Crystal & Space group & Functional & Result \\
\hline
MgAg3Ga6 & Cmc21 & DFT (r2SCAN) & nearest-neighbour Ga–Ga distance 2.58 angstrom; shortest Ag–Ga distance 2.66 angstrom; shortest Mg–Ga distance 2.83 angstrom \\
lithium niobium oxide (LiNb10O18) & P21/c & DFT (r2SCAN) & shortest Nb–O distance 1.91 angstrom; shortest Li–O distance 2.74 angstrom \\
Sc3MgPt2 & P4/mmm & DFT (r2SCAN) & shortest Sc–Pt distance 2.82 angstrom; shortest Sc–Mg distance 3.08 angstrom \\
BaBiAlO4 & P21/m & DFT (r2SCAN) & shortest Al–O distance 1.74 angstrom; shortest Bi–O distance 2.11 angstrom; shortest Ba–O distance 2.59 angstrom \\
CaAuZnAl2 intermetallic & Imm2 & DFT (r2SCAN) & shortest Au–Al distance 2.50 angstrom; shortest Zn–Al distance 2.58 angstrom; shortest Ca–Au distance 3.21 angstrom \\
rhombohedral BaCeO3 & R-3c & DFT (r2SCAN) & shortest Ce–O distance 2.25 angstrom; shortest Ba–O distance 2.69 angstrom \\
Sr2N2Br & C2/c & DFT (r2SCAN) & nearest-neighbour N–N distance 1.32 angstrom; shortest Sr–N distance 2.38 angstrom; shortest Sr–Br distance 3.20 angstrom \\
rubidium titanium selenide (Rb2TiSe3) & Cmcm & r2SCAN+rVV10 & shortest Ti–Se distance 2.35 angstrom; shortest Rb–Se distance 3.41 angstrom \\
Zr4MnBi intermetallic & Pnma & DFT (r2SCAN) & shortest Zr–Mn distance 2.67 angstrom; shortest Zr–Bi distance 3.02 angstrom \\
Tl2PbI2Br2 & I4/mmm & r2SCAN+rVV10 & shortest Pb–Br distance 2.89 angstrom; shortest Pb–I distance 3.16 angstrom; shortest Tl–I distance 3.27 angstrom \\
YbNi intermetallic & Pnma & DFT (r2SCAN) & nearest-neighbour Ni–Ni distance 2.34 angstrom; shortest Yb–Ni distance 2.85 angstrom \\
Zr2FeNiSb2 & I-42d & DFT (r2SCAN) & shortest Fe–Sb distance 2.62 angstrom; shortest Zr–Fe distance 2.62 angstrom; shortest Zr–Ni distance 2.65 angstrom \\
Zr4CoRh intermetallic & I422 & DFT (r2SCAN) & shortest Zr–Co distance 2.76 angstrom; shortest Zr–Rh distance 2.76 angstrom \\
platinum vanadium selenide (PtVSe5) & Cmcm & r2SCAN+rVV10 & shortest Pt–Se distance 2.49 angstrom; shortest V–Se distance 2.52 angstrom \\
Hf3Zr2Ga3 intermetallic & P63/mcm & DFT (r2SCAN) & shortest Hf–Ga distance 2.74 angstrom; shortest Zr–Ga distance 2.85 angstrom \\
Ba3ZnSn3 & C2/m & DFT (r2SCAN) & shortest Zn–Sn distance 2.81 angstrom; nearest-neighbour Sn–Sn distance 2.99 angstrom; shortest Ba–Sn distance 3.51 angstrom \\
CePrO2Te & I4mm & DFT (r2SCAN) & shortest Ce–O distance 2.35 angstrom; shortest Pr–O distance 2.38 angstrom; shortest Pr–Te distance 3.53 angstrom \\
C10H6AgNO2 & C2/c & r2SCAN+rVV10 & shortest C–H distance 1.08 angstrom; shortest C–O distance 1.26 angstrom; shortest C–N distance 1.32 angstrom; nearest-neighbour C–C distance 1.37 angstrom; shortest Ag–O distance 2.22 angstrom \\
actinium niobium vanadium oxide (AcNbVO6) & C2 & r2SCAN+U & shortest V–O distance 1.87 angstrom; shortest Nb–O distance 1.96 angstrom; shortest Ac–O distance 2.51 angstrom \\
Sr2Ag3ZnIn4 & P-4m2 & DFT (r2SCAN) & shortest Ag–In distance 2.73 angstrom; shortest Zn–In distance 2.74 angstrom; shortest Sr–In distance 3.57 angstrom \\
K2SnGeBr6 & R3 & r2SCAN+rVV10 & shortest Ge–Br distance 2.59 angstrom; shortest Sn–Br distance 2.76 angstrom; shortest K–Br distance 3.26 angstrom \\
LiP4N7 & C2/c & DFT (r2SCAN) & shortest P–N distance 1.57 angstrom; shortest Li–N distance 2.14 angstrom \\
silver lead neptunium bromide (Ag2PbNpBr8) & P-1 & r2SCAN+rVV10 & shortest Ag–Br distance 2.60 angstrom; shortest Np–Br distance 2.74 angstrom; shortest Pb–Br distance 2.98 angstrom \\
hafnium ruthenium silicide (Hf2Ru3Si4) & C2/c & DFT (r2SCAN) & shortest Ru–Si distance 2.35 angstrom; shortest Hf–Si distance 2.68 angstrom \\